Calculated properties

compound & symmetry & case & method & E$_{form}$ [eV/atom] \\
\hline
orthorhombic RbAuCO$_{3}$ & Pmma, #51 & - & HSE06+D3 & -1.3 \\
rhombohedral LiYTeSe & R3m, #160 & - & DFT-r2SCAN & -1.7 \\
NaCoGeO4 & P2/m & no spin & DFT-r2SCAN & -1.7 \\
tetragonal Fe$_{2}$VAl & I4/mmm, #139 & - & DFT-r2SCAN & -0.2 \\